Calculated properties

Si-terminated Mo$_{3}$Si(110) with one Si atom in the surface plane replaced by F, structural relaxation displaces fluorine from the site / rev-vdW-DF2 / F z-coordinate relative to the top atoms of the clean slab (positive towards vacuum) 0.92 Å / deviation of the fluorine atom from the regular lattice position 1.70 Å / F–Mo NN distance 2.11 Å / Bader charge on F -0.70 e / largest shift in a host atom's position 0.20 Å